{"formula": "Mg2YAsO6", "sg": "R3", "xc": "PBEsol", "remark": "doubtful: two programs disagree under PBEsol", "directional harmonic mean hole mass ⟨1/m_h*⟩⁻¹ [m0]": 3.467}
{"formula": "Mo3Co2NiSi3", "sg": "P3m1", "case": "+2% axial strain in the [1-100] direction", "xc": "r2SCAN", "⟨ε_⊥⟩ [%]": -0.814}
{"formula": "Re6CoNi", "sg": "P-6m2", "xc": "r2SCAN", "remark": "doubtful: two programs disagree under PBEsol", "n(589 nm)": 3.460, "optical extinction coefficient at a wavelength of 589 nm": 4.484, "optical extinction coefficient at a wavelength of 193 nm": 2.952}
{"formula": "CaTa2O6", "sg": "C2/m", "xc": "HSE06", "remark": "doubtful", "directional harmonic mean hole mass ⟨1/m_h*⟩⁻¹ [m0]": 1.375}
{"formula": "ZrAgGe2", "sg": "P4/nmm", "xc": "r2SCAN", "volume [Å^3/atom]": 18.0}
{"formula": "K2CaPbCl6", "sg": "Fm-3m", "xc": "HSE06", "density [g/cc]": 2.641, "average nearest-neighbor distance [Å]": 2.953, "cell parameter a [Å]": 11.06, "Cl-site bond length averaged over the 2 nearest neighbours [Å]": 2.765}
{"formula": "Sr3PSb", "sg": "Pmmn", "xc": "r2SCAN", "volume [Å^3/atom]": 34.5}
{"formula": "LaTlS2", "sg": "R-3m", "case": "in the unit cell of LaTlSe2", "xc": "optB88-vdW", "electron band mass [m0]": 1.22}